DFT results

We ran r2SCAN+rVV10 shifted to the HSE06 gap on C4H5N3I2 [P-1] and found that its RI at 589 nm (close to the ab-plane normal) is 1.66, its refractive index at 589 nm for light polarized at 53° to b is 1.95 and its index of refraction at 589 nm along a principal axis tilted 31° from a is 2.02.